DFT results

compound; symmetry; method; result
La6RuZn2; Amm2; r²SCAN; cell volume per atom 29 Å³/atom
LaZrIn6; P4/mmm; r²SCAN; "spectral extent of optical hyperbolicity 0.00 eV; average interband ε₂ between 800 and 2500 nm 37"
FrAuNpSe3; Cmcm; HSE06; calculated E_gap 1.4 eV
Tl3Ce2BiS6; C2/m; r²SCAN+rVV10 shifted to the HSE06 gap; "calculated absorption threshold measured from the band-gap energy 1.21 eV; direct optical absorption onset E_onset at 10 μm⁻¹ 4.34 eV; direct-transition absorption coefficient α(589 nm) 0.00 per μm; theoretical maximum power conversion efficiency of a 0.5 μm thick solar cell from direct absorption 3.8 %"